DFT results

When VRuCoSi3 (R3m, rhombohedral) (biaxially strained by +1% in the (0001) plane) is calculated with SevenNet-0 (machine-learned potential), the mean atomic volume is 14.4 Å³ per atom.
When CaMgCu (P4/nmm, tetragonal) is calculated with MACE-MPA-0 (machine-learned potential), the mean atomic volume is 23.7 Å³ per atom.